At the PBEsol level, Fe2Sn [Cmmm] shows a ρ of 9.141 g/cm³, a mean distance to the closest neighbouring atom of 2.463 Å, an a-axis lattice constant of 4.012 Å, a lattice constant b of 7.088 Å, a c lattice constant of 2.943 Å and an average nearest-neighbor distance at the 14-coordinate Sn site of 2.790 Å.